Calculated properties

| crystal | system | theory | remark | result |
|---|---|---|---|---|
| H-terminated Si(001)-(2×1) except at the reaction site | reaction SiHCl3(g) → SiHCl2* + Cl* (dissociative adsorption) at neighbouring atoms of two dimers in one row (bare Si and bare Si), 2.36 nm² surface cell | r²SCAN+rVV10 | this method missed its lab check on barriers | energy barrier measured from the adsorbed state 0.38 eV; transition-state energy relative to the separated reactants -0.01 eV; reverse activation barrier Ea(rev) 2.54 eV; overall activation energy, largest rise from any state to a later one 0.38 eV |
| hydroxylated monoclinic HfO2(-111) with 2.3×10¹⁴ cm⁻² terminal and 2.3×10¹⁴ cm⁻² bridging OH groups | reaction O-H* + Si(nPr)Cl3 → O-Si(nPr)Cl2* + HCl (first ligand exchange), 1.31 nm² surface cell | r²SCAN+rVV10 | this method missed its lab check on barriers; a lower path may exist | energy barrier measured from the start of the path 0.48 eV; transition-state energy relative to the separated reactants 0.00 eV; reverse reaction barrier measured from an intermediate 1.91 eV; overall kinetic barrier for reaction and desorption (largest cumulative climb between any state and a later one) 0.89 eV |
| β-phase Si3N4 (10-10) surface functionalized with NH2 at 4.5 groups/nm² and NH at 4.5 groups/nm² | etch step (*N)3Si(NH2) + HF(g) → (*N)3SiF + NH3(g) (HF replacing NH2, with a neighbouring group of the surface as the proton's relay), 1.32 nm² surface cell | HSE06-D3(BJ)//r²SCAN+rVV10 with a CCSD(T) cluster correction | r2SCAN+rVV10 missed its lab check on barriers; a higher saddle may lie on the way; the saddle covers only part of the step | activation energy Ea with respect to the adsorbed reactant state 0.68 eV; transition-state energy relative to the separated reactants -0.01 eV; activation energy of the reverse reaction starting from the adsorbed products 1.41 eV |
| hydrogen-covered germanium (111) surface | reaction Si3H8(g) + H* → SiH3* + Si2H6(g) (exchange with a surface group; the two bonds swap partners) at a surface Ge atom, 1.25 nm² surface cell | ωB97M-V//r²SCAN+rVV10 with a CCSD(T) cluster correction | not checked against measurements | energy barrier measured from the adsorbed state 2.41 eV; transition-state energy relative to the separated reactants 2.01 eV; reverse reaction barrier relative to the adsorbed product state 2.71 eV; overall kinetic barrier for reaction and desorption (largest cumulative climb between any state and a later one) 2.41 eV |
| hydrogen-terminated Si(001)-2×1 surface | reaction GeCl2(g) + H* → GeHCl2* (insertion in a surface bond) at a surface Ge atom next to Si, 2.36 nm² supercell | rev-vdW-DF2//r²SCAN+rVV10 | not checked against measurements | reaction barrier with respect to the adsorbed initial state 1.19 eV; transition-state energy relative to the separated reactants 0.57 eV; reverse activation barrier Ea,r 1.46 eV; overall activation energy (maximum energy increase from any state to any later state) 1.19 eV |
| hydroxylated α-Al2O3(0001) with 15.3 bridging OH/nm² | reaction O-H* + (O)2AlMe* → (O)3Al* + CH4 (later ligand exchange; following O-H* + AlMe3 → O-AlMe2* + CH4 and then O-H* + O-AlMe2* → (O)2AlMe* + CH4; the grafted Al is bonded to one Al, two O and one OH of the surface), 1.37 nm² surface cell | HSE06-D3(BJ)//r²SCAN+rVV10 | r2SCAN+rVV10 missed its lab check on barriers | reaction barrier 2.07 eV |
| SiO2(101) (α-cristobalite, 4.9 single silanols/nm²) | reaction O-SiHCl2* + H → O-SiCl2* + H2 (hydrogen abstraction by a radical; following O-H* + SiHCl3 → O-SiHCl2* + HCl; the grafted Si is bonded to one O of the surface), 1.63 nm² supercell | r²SCAN+rVV10 | not checked against measurements | reaction barrier with respect to the adsorbed initial state 0.01 eV; transition-state energy relative to the separated reactants -0.02 eV; reverse barrier height measured from the adsorbed product state 0.65 eV; overall kinetic barrier (largest E_later − E_earlier over all pairs of states, counting desorption) 0.07 eV |
| 4H-SiC(000-1), otherwise H-terminated | reaction H(g) + CH3* → CH2* + H2(g) (abstraction by a radical) at a surface C atom, C-H at a neighbouring site, 0.98 nm² periodic surface cell | rev-vdW-DF2//r²SCAN+rVV10 | r2SCAN+rVV10 missed its lab check on barriers | energy barrier measured from the adsorbed state 0.03 eV; transition-state energy relative to the separated reactants -0.07 eV; reverse reaction barrier relative to the adsorbed product state 0.47 eV; overall kinetic barrier for reaction and desorption (largest cumulative climb between any state and a later one) 0.06 eV |